Calculated properties

Crystal & Symmetry & Case & Functional & Cleavage energy [J/m2] \\
\hline
TiCl₃ & C2/c & two-dimensional crystal, 1 ML & rVV10 & 0.3 \\
AlPSiS & P3m1 & two-dimensional crystal, 3 ML & r2SCAN+D3(BJ)-ATM & 0.3 \\